DFT results

Calculations on Cu at an interstitial site (Cu_i) in ordered In0.25Al0.75As (P-43m) (alloy with ordered site occupancies) with HSE06 hybrid DFT yield a nearest-neighbour distance dNN of Cu (neighbour: Al), charge 0 of 2.46 Å and a nearest-neighbour distance dNN of Cu (neighbour: Al), charge -1 of 2.43 Å.